We ran DFT-HSE06 on Na4AgVCl8 (space group Cmmm) and found that its sizes of the largest moments within atomic spheres (V) is 1.77 μB.
We ran r²SCAN+rVV10 on Cs2KScAt6 (space group Fm-3m, #225) and found that its mean Bader basin volume (Cs) is 47.1 Å³, its mean Bader basin volume (K) is 20.2 Å³, its mean Bader basin volume (Sc) is 11.8 Å³ and its mean Bader basin volume (At) is 61.1 Å³.
When KTlBeF6 (space group P21/m, #11) is calculated with DFT-r2SCAN, the electron density of states mass is 0.88 m_e, the effective density of conduction states at 300 K is 2.1e+19 per cm³, the distance to the next conduction band is 1.54 eV, the hole mass is 10 m_e, the hole density of states mass is 13 m_e and the effective density of valence states at 300 K is 1.1e+21 per cm³.
When Mg3Ga8 (space group C2/m) is calculated with DFT-r2SCAN, the width of hyperbolic range is 0.00 eV and the mean interband ε2 from 800 to 2500 nm is 80.